Computed values

At the DFT-LDA level, Cs2TeS2 (space group Cmc2_1, #36) shows a volume of 33 Å³ per atom.